Simulation summary

DFT (r2SCAN) run on tetragonal PdHf₄(110) surface (I4/mmm), 9.0 Å film finished: work function = 3.9 eV